{"formula": "Cu", "sg": "Fm-3m, No. 225", "case": "cleavage fracture on a (111) plane decorated with Rh_Cu substitutional defects, Rh coverage 4.52 atoms nm⁻² or 1 per 4 primitive 1×1 cells, no net cell charge, cleavage through a 2.06 Å interlayer gap", "xc": "RPBE on rescaled r2SCAN geometries", "remark": "the same calculation in r2SCAN missed its lab check", "change in the relaxed work of separation per Rh atom (its segregation energy from the crystal to the new surface, negative if it embrittles) [eV]": 0.22, "relative change in the relaxed work of separation (from the pure crystal's) [%]": 6.8}